{"formula": "CH3CHCH2 adsorbed on the Ru(10-11) surface", "xc": "optB88-vdW//rev-vdW-DF2", "remark": "the same calculation in rev-vdW-DF2 missed its lab check on binding energies", "adsorption free energy in the harmonic approximation at 200 °C and 10 Pa [eV]": -0.26, "adsorption free energy in the harmonic approximation at 300 °C and 10 Pa [eV]": 0.01, "adsorption free energy in the harmonic approximation at 400 °C and 10 Pa [eV]": 0.27}
{"formula": "SiH2I2 adsorbed on the (111) facet of NiSi2 with Si as the terminating layer", "xc": "optB88-vdW//rev-vdW-DF2", "remark": "the same calculation in rev-vdW-DF2 missed its lab check on binding energies", "adsorption free energy in the harmonic approximation at 200 °C and 10 Pa [eV]": 0.64, "adsorption free energy in the harmonic approximation at 300 °C and 10 Pa [eV]": 0.90, "adsorption free energy in the harmonic approximation at 400 °C and 10 Pa [eV]": 1.15}
{"formula": "Al(CH3)3 adsorbed on Al/Rh-terminated RhAl(110)", "xc": "r2SCAN+rVV10//rev-vdW-DF2", "remark": "the same calculation in rev-vdW-DF2 missed its lab check on binding energies", "adsorption free energy in the harmonic approximation at 200 °C and 10 Pa [eV]": -0.30, "adsorption free energy in the harmonic approximation at 300 °C and 10 Pa [eV]": -0.03, "adsorption free energy in the harmonic approximation at 400 °C and 10 Pa [eV]": 0.24}
{"formula": "cyclo[C(CHCH3)CHCHCHCH] adsorbed on Si-terminated CoSi2(111)", "xc": "optB88-vdW//rev-vdW-DF2", "remark": "the same calculation in rev-vdW-DF2 missed its lab check on binding energies", "adsorption free energy in the harmonic approximation at 200 °C and 10 Pa [eV]": -0.16, "adsorption free energy in the harmonic approximation at 300 °C and 10 Pa [eV]": 0.14, "adsorption free energy in the harmonic approximation at 400 °C and 10 Pa [eV]": 0.43}
{"formula": "AlFI2 adsorbed on the (110) facet of Al3Ti with Al as the terminating layer", "xc": "RPBE//rev-vdW-DF2", "remark": "the same calculation in rev-vdW-DF2 missed its lab check on binding energies", "adsorption free energy in the harmonic approximation at 200 °C and 10 Pa [eV]": -0.11, "adsorption free energy in the harmonic approximation at 300 °C and 10 Pa [eV]": 0.16, "adsorption free energy in the harmonic approximation at 400 °C and 10 Pa [eV]": 0.44}
{"formula": "AlF3 adsorbed on the Rh(111) surface", "xc": "optB88-vdW//rev-vdW-DF2", "remark": "the same calculation in rev-vdW-DF2 missed its lab check on binding energies", "adsorption free energy in the harmonic approximation at 200 °C and 10 Pa [eV]": -0.13, "adsorption free energy in the harmonic approximation at 300 °C and 10 Pa [eV]": 0.11, "adsorption free energy in the harmonic approximation at 400 °C and 10 Pa [eV]": 0.34}
{"formula": "MoO2Br adsorbed on the Mo(321) surface", "xc": "optB88-vdW//rev-vdW-DF2", "remark": "the same calculation in rev-vdW-DF2 missed its lab check on binding energies; some starts fell apart, so it may be short-lived", "adsorption free energy in the harmonic approximation at 200 °C and 10 Pa [eV]": -5.26, "adsorption free energy in the harmonic approximation at 300 °C and 10 Pa [eV]": -4.95, "adsorption free energy in the harmonic approximation at 400 °C and 10 Pa [eV]": -4.65}
{"formula": "CH2NH adsorbed on Si-terminated ZrSi2(021) (axes c < a < b)", "xc": "optB88-vdW//rev-vdW-DF2", "remark": "the same calculation in rev-vdW-DF2 missed its lab check on binding energies", "adsorption free energy in the harmonic approximation at 200 °C and 10 Pa [eV]": -0.54, "adsorption free energy in the harmonic approximation at 300 °C and 10 Pa [eV]": -0.26, "adsorption free energy in the harmonic approximation at 400 °C and 10 Pa [eV]": 0.01}